DFT results

When the gas-phase dissociative electron attachment e⁻ + InCl2(dmae) → InCl2⁻ + dmae (dmae: 2-dimethylaminoethoxo) is calculated with ωB97M-V//ωB97X-D3(BJ) (remark: not checked against measurements), the thermochemical threshold energy at 0 K is 0.71 eV.

When the reaction SiCl4* → SiCl3* + Cl* on Mo(111) is calculated with harmonic transition-state theory on rev-vdW-DF2 (remark: this method missed its lab check on barriers; it probably has a faster way to split; no saddle, as the path falls straight to the products; a reactant or product has no intact minimum; further bonds break past the saddle), the log10 of the backward rate constant in s⁻¹ (300 °C, per site at unit coverages) is 2.2.

We ran LAK ΔSCF on r2SCAN geometries on a W atom (bonded to 13 W at 2.71 to 3.23 Å and 1 Al at 2.73 Å; bonded to the added Al; 2.2 Å into the electrode from the electrode's outer plane) at Al on W's site (in the electrode's outer plane) in a stack of W(110)–amorphous Al2O3–W(110) junction with O added at an areal density of 6.2 nm⁻² (remark: atoms' shifts narrowly missed their lab check; one small model of the interface; the stack has a lower, rebuilt form; includes a wider rearrangement of the stack) and found that its core-level W 4f binding-energy shift (relative to the same atom without the defect) is -0.16 eV.

We ran HSE06 ΔSCF on r2SCAN geometries on a Ga atom (with a share of the trapped electrons; neighbours O at 1.85, 1.93 and 1.98 Å; nearest metal Ga at 2.41 Å; 4.66 Å from the defect) at interstitial H (charge -1; as a hydroxyl; nearest metals Ga at 2.4 Å, Zn at 2.5 Å, Zn at 2.5 Å, In at 2.5 Å and Zn at 2.6 Å) in amorphous 2:1:3 indium-gallium-zinc oxide (remark: not checked against measurements; a learned potential made the glass; it may ionize in a larger cell; metals trap two of the electrons, and in HSE06 such forms are almost never as stable as charge +1; includes a lasting rearrangement of the glass; without the cell's charged background, about 0.2 eV higher per unit of positive charge) and found that its core-level Ga 2p binding-energy shift (relative to its element's mean in the defect-free film) is -0.82 eV.

We ran B2GP-PLYP-D3(BJ)//ωB97X-D3(BJ) on the dissociative (e,2e) reaction of gas-phase PtF yielding Pt⁺ and atomic F (remark: not checked against measurements; includes a large, rough spin-orbit shift) and found that its thermochemical threshold energy at 0 K is 12.34 eV.

When a C atom (in C8H21HfN2O; bonded to 2 H, N and C; one of 4 alike) of the adsorbed product of the step O-Hf(NEt2)3* + H2O → O-Hf(NEt2)2(OH)* + HNEt2 (earlier: Hf(NEt2)4 binds at O-H and loses NEt2 as HNEt2) on α-cristobalite SiO2 (101) with silanol number α_OH = 4.9 nm⁻² (single silanols) (areal coverage of 0.61 per square nanometer) is calculated with HSE06 ΔSCF on r2SCAN+rVV10 geometries (remark: its lab check passed, but had no case like this; the product may have lower forms), the core-level C 1s binding energy (from the vacuum level of the adsorbate-free surface, calibrated to one measured line) is 290.58 eV.

We ran optB88-vdW//rev-vdW-DF2 on the CN* adlayer on Sc–Si-terminated ScSi(010) (axis lengths c < a < b) (slab cell with a surface area of 1.16 nm²) (remark: not checked against measurements) and found that its mean formation energy per adsorbate (0.9 per nm², against CH4(g), NH3(g) and H2(g)) is 1.00 eV, its mean formation energy per adsorbate (3.4 per nm², against CH4(g), NH3(g) and H2(g)) is 1.08 eV, its mean formation energy per adsorbate (4.3 per nm², against CH4(g), NH3(g) and H2(g)) is 1.20 eV, its mean formation energy per adsorbate (5.2 per nm², against CH4(g), NH3(g) and H2(g)) is 1.33 eV and its mean formation energy per adsorbate (6.9 per nm², against CH4(g), NH3(g) and H2(g)) is 1.66 eV.

We ran scalar-relativistic ωB97M-V on an isolated pair of neutral Al and Mo atoms (lowest electronic state found, head-on collision, by centre-of-mass energy) (remark: not checked against measurements) and found that its distance of closest approach (at 1 eV) is 1.949 Å, its distance of closest approach (at 3 eV) is 1.766 Å, its distance of closest approach (at 10 eV) is 1.527 Å, its distance of closest approach (at 30 eV) is 1.281 Å, its distance of closest approach (at 100 eV) is 1.006 Å and its distance of closest approach (at 300 eV) is 0.744 Å.

We ran RPBE on r2SCAN+rVV10 geometries on single magnesium atom on free-standing graphene with a triple vacancy (remark: not checked against measurements; leaving the opening costs more) and found that its barrier to pass through the sheet from where it lands is 0.53 eV.

We ran DFT-PBEsol on the band of the O-H stretch of hydrogen-bonded OH bonded to two Hf (the lower in wavenumber of 2 such; one mode per cell) at the reacting site after the step O-H* + HfI4 → O-HfI3* + HI on hydroxylated m-HfO2(-111) surface (OH coverage: 2.3 nm⁻² terminal, 2.3 nm⁻² bridging) (1.3 nm² per periodic cell) (remark: the product may have lower forms) and found that its mean length of the stretching bonds is 1.040 Å.

We ran r2SCAN+rVV10 on F-doped 180° (010) domain wall (F on the O site) in the polar orthorhombic Pca2_1 phase of HfO2 (tetragonal motif maintained across the boundary, polar layers not offset, defect with charge +1 at (0.25, 0.25, 0.25) in the paraelectric parent cell, O site in 4-fold coordination, 53 Å² of boundary per defect, boundary motion via O ions shifting inside their own cation tetrahedra) (remark: not checked against measurements; uncorrected for its images' field, which can attract the wall) and found that its barrier for the wall to step through the defect (easier direction) is 0.034 eV, its barrier for the wall to step through the defect (harder direction) is 0.440 eV, its highest overall climb for the wall to pass the defect (easier direction) is 0.769 eV and its highest overall climb for the wall to pass the defect (harder direction) is 0.769 eV.

When the band of the bend of CH bonded to three C (mixed with the umbrella of CH3 bonded to Si; 7 modes per cell) at the reacting site after the step C-H* + SiMe3(NMe2) → C-SiMe3* + HNMe2 on diamond(111) with each topmost C atom bonded to one H atom (0.9 nm² per periodic cell) is calculated with r2SCAN+rVV10 (remark: not checked against measurements; the product may have lower forms), the infrared intensity (per cell, field normal to the surface) is 12 km/mol.

When an O atom (bonded to 2 In and 1 Ga; 3.23 Å from the defect) at an O vacancy (charge 0; the missing O was bonded to 1 In and 2 Ga; nearest metals Ga at 1.4 Å, In at 1.7 Å, Ga at 2.9 Å, Zn at 3.3 Å and Ga at 3.4 Å) in amorphous 1:2:1 indium-gallium-zinc oxide is calculated with HSE06 on r2SCAN geometries (remark: such values missed their lab check; a learned potential made the glass), the quadrupole coupling C_Q of ¹⁷O is 5.88 MHz.

When a peroxide center from intrinsic hole trapping (q = +2) in InGaZnO4 quenched to the amorphous state at 3 K/ps (on atoms within a few Å of an O site at the top of the valence band, originally bonded to Ga at 1.86 Å, Zn at 2.01 Å, Ga at 2.08 Å, Zn at 2.16 Å) is calculated with DFT (r2SCAN) (remark: a learned potential made the glass; not checked against measurements, and a related check on crystals missed; a single hole may be bound too weakly; one site in one model; includes a lasting rearrangement of the glass; the holes would rather be in the valence band), the effective correlation energy U is -0.02 eV.

We ran transition-state theory on optB88-vdW//r2SCAN+rVV10 on the reaction [C2H5O]* + MoCl5 → Cl* + [C2H5O]MoCl4 at a full inhibitor layer of ethanol (bound by EtOH + OH* → C2H5O* + H2O; 3.4 per nm²) on Mo native oxide, modeled as a-MoO3 with 4.1 OH/nm² (1.46 nm² surface unit cell, gas-phase pressure of 10 Pa) (remark: not checked against measurements; from a constrained structure, not a true saddle; one patch of a glass that a learned potential made; the products lie above the transition state; with estimated vibrations) and found that its Arrhenius activation energy of the reaction from the adsorbed state (400 °C) is 0.68 eV, its log10 of the rate constant of the reaction from the adsorbed state in s⁻¹ (400 °C) is 8.1 and its log10 of the reaction probability per collision (400 °C) is 0.0.

We ran CCSD(T)//PBE0-D3(BJ) on the gas-phase reaction Rh(CH2CHCH2)3 → Rh(CH2CHCH2) + CH2CHCH2CH2CHCH2 (remark: the same calculation in ωB97M-V missed its lab check on main-group barriers; the saddle lies below the separated products) and found that its activation enthalpy at 298 K (one step) is 118.7 kJ/mol.